Compound; System; Method; Remark; Result
atomic bromine adsorbed on the Al-terminated (110) surface of Al₃Ti with 5.7 preadsorbed Al(CH₃) per nm²; 1.4 nm² cell; rev-vdW-DF2; "an adsorbed state may be short-lived; the layer has a lower arrangement that the search missed; the search may have missed a lower arrangement of the layer"; "q_ads (Bader) -0.78 e; ΔWF on adsorption 0.17 eV; maximum harmonic vibrational wavenumber of the adsorbate 135 cm⁻¹"
SiH₃N(CH₃)₂ on EtCp-precovered (1.9 nm⁻²) Ni/Si-terminated NiSi(111); 1.54 nm² cell; rev-vdW-DF2; -; "q_ads (Bader) -0.06 e; ΔWF on adsorption -0.33 eV; maximum harmonic vibrational wavenumber of the adsorbate 3072 cm⁻¹"
CH₃C(CH)CH₃ on Si-terminated Mo₅Si₃(110); -; rev-vdW-DF2; -; "q_ads (Bader) -1.53 e; ΔΦ (after minus before adsorption) at one adsorbate per 1.01 nm² -0.36 eV; maximum harmonic vibrational wavenumber of the adsorbate 2993 cm⁻¹"
Ni(CH₃CH(CH₃)NC(CH₃)NC(CH₃)CH₃) on the Al-terminated Ni₂Al₃(10-11) surface; -; rev-vdW-DF2; -; "q_ads (Bader) -2.97 e; ΔΦ (after minus before adsorption) at one adsorbate per 1.93 nm² -0.42 eV; maximum harmonic vibrational wavenumber of the adsorbate 3127 cm⁻¹"
GaMe3 adsorbed on GaAs(100)-(2×2), ending in As-S pairs; coverage 0.78 per nm², intact; r²SCAN+rVV10; at best metastable, as a reacted form is lower in r2SCAN+rVV10; "adsorbate net charge from Bader analysis -0.09 e; adsorption-induced change in vacuum level, ΔE_vac 0.07 eV"
XeF₂ on the fluorinated (111) surface of bixbyite Y₂O₃ carrying 3.1 bridging F atoms per nm²; coverage 0.52 per nm², intact; r²SCAN+rVV10; at best metastable, as a reacted form is lower in r2SCAN+rVV10; "adsorbate net charge from Bader analysis -0.06 e; adsorption-induced change in vacuum level, ΔE_vac -0.03 eV"
Ru(C6H6)(chd) adsorbed on Al-terminated RuAl(100) precovered with 1.2 chd per nm²; 1.61 nm² cell, chd: 1,3-cyclohexadiene; rev-vdW-DF2; -; "q_ads (Bader) -0.07 e; ΔWF on adsorption -0.08 eV; maximum harmonic vibrational wavenumber of the adsorbate 3092 cm⁻¹"
octafluorocyclobutane adsorbed on bare hexagonal La2O3(0001); coverage 0.83 per nm², intact; r²SCAN+rVV10; -; "adsorbate net charge from Bader analysis -0.06 e; adsorption-induced change in vacuum level, ΔE_vac -0.15 eV"
SiH₂CH₃ adsorbed on the Co/Si-terminated (100) surface of CoSi at an acetylacetonate precoverage of 2.6 nm⁻²; 1.56 nm² cell, acac: acetylacetonate; rev-vdW-DF2; -; "q_ads (Bader) 0.15 e; ΔWF on adsorption -0.19 eV; maximum harmonic vibrational wavenumber of the adsorbate 3036 cm⁻¹"
trimethylindium molecule adsorbed on the bare (100) surface of ZrN; coverage 0.73 per nm², intact; r²SCAN+rVV10; at best metastable, as a reacted form is lower in r2SCAN+rVV10; "adsorbate net charge from Bader analysis -0.23 e; adsorbate-induced work-function shift, Δφ 0.06 eV"
HCOO adsorbed on Ru(0001) precovered with 9.8 O per nm²; 1.02 nm² cell; rev-vdW-DF2; -; "q_ads (Bader) -0.49 e; ΔWF on adsorption -0.36 eV; maximum harmonic vibrational wavenumber of the adsorbate 2985 cm⁻¹"
TaCl₅ on the fluorinated (111) surface of bixbyite In₂O₃ carrying 3.4 bridging F atoms per nm²; coverage 0.56 per nm², intact; r²SCAN+rVV10; a bond of the surface opens; "adsorbate net charge from Bader analysis -0.08 e; adsorption-induced change in vacuum level, ΔE_vac 0.42 eV"
MgCp2 on bare Cu(100); coverage 0.99 per nm², intact; r²SCAN+rVV10; at best metastable, as a reacted form is lower in r2SCAN+rVV10; "adsorbate net charge from Bader analysis 0.04 e; adsorbate-induced work-function shift, Δφ -1.14 eV"
TaCl₅ on the CH₃CH(CH₂)CH₃-modified Al₃Ta(110) slab (aluminum termination, initial CH₃CH(CH₂)CH₃ surface density 3.6 per nm²); 1.4 nm² cell; rev-vdW-DF2; the layer rearranges into a higher form than its reference, and a lower one may exist; "q_ads (Bader) -1.81 e; ΔWF on adsorption 0.52 eV; maximum harmonic vibrational wavenumber of the adsorbate 297 cm⁻¹"
atomic H on Al/Sc-terminated Al₃Sc(111) precovered with 3.0 cyclopentadienyl (Cp) groups per nm²; 2.03 nm² cell; rev-vdW-DF2; "the surface itself rearranges; may include a further rebuilding of the surface"; "q_ads (Bader) -0.85 e; ΔWF on adsorption 0.00 eV; maximum harmonic vibrational wavenumber of the adsorbate 1070 cm⁻¹"
CH₄ on non-crystalline Si₃N₄ with surface densities of 4.3 F and 4.3 NH per nm²; coverage 0.86 per nm², intact; r²SCAN+rVV10; "one small patch, and a learned potential made the glass; the surface is metastable, as it has a lower form"; "adsorbate net charge from Bader analysis 0.01 e; adsorption-induced change in vacuum level, ΔE_vac -0.05 eV"
CHCH₂NH₂ adsorbed on the Co/Si termination of CoSi₂(110); -; rev-vdW-DF2; -; "q_ads (Bader) -1.10 e; ΔΦ (after minus before adsorption) at one adsorbate per 1.21 nm² -0.85 eV; maximum harmonic vibrational wavenumber of the adsorbate 3391 cm⁻¹"
H atom on Ni-terminated δ-Ni₂Si(100) with axes b < a < c and a SiCl precoverage of 5.7 nm⁻²; 1.05 nm² cell; rev-vdW-DF2; -; "q_ads (Bader) -0.18 e; ΔWF on adsorption -0.02 eV; maximum harmonic vibrational wavenumber of the adsorbate 1305 cm⁻¹"
C₂H₆ on the bare (110) surface of rutile SnO₂; coverage 0.78 per nm², intact; r²SCAN+rVV10; -; "adsorbate net charge from Bader analysis 0.06 e; adsorption-induced change in vacuum level, ΔE_vac -0.44 eV"
atomic H adsorbed on Mo(110) precovered with 2.3 (EtCp) per nm²; 1.75 nm² cell; rev-vdW-DF2; -; "q_ads (Bader) -0.46 e; ΔWF on adsorption 0.02 eV; maximum harmonic vibrational wavenumber of the adsorbate 1264 cm⁻¹"
atomic hydrogen adsorbed on the Si-terminated (110) surface of Mo₃Si with 6.7 preadsorbed iodine atoms per nm²; 1.35 nm² cell; rev-vdW-DF2; -; "q_ads (Bader) -0.36 e; ΔWF on adsorption 0.00 eV; maximum harmonic vibrational wavenumber of the adsorbate 1288 cm⁻¹"
atomic O adsorbed on Ir(211) precovered with 12.8 F per nm²; 1.09 nm² cell; rev-vdW-DF2; the layer rearranges into a higher form than its reference, and a lower one may exist; "q_ads (Bader) -0.65 e; ΔWF on adsorption 0.09 eV; maximum harmonic vibrational wavenumber of the adsorbate 574 cm⁻¹"
Ni(iPr-amd)2 adsorbed on Al/Ni-terminated NiAl(110) precovered with 0.6 iPr-amd per nm²; 1.64 nm² cell, iPr-amd: N,N'-diisopropylacetamidinate; rev-vdW-DF2; the layer rearranges into a higher form than its reference, and a lower one may exist; "q_ads (Bader) -1.21 e; ΔWF on adsorption -0.62 eV"
CHF3 adsorbed on bare Al(111); coverage 0.91 per nm², intact; r²SCAN+rVV10; some Bader basins are ill defined; adsorbate net charge from Bader analysis -0.05 e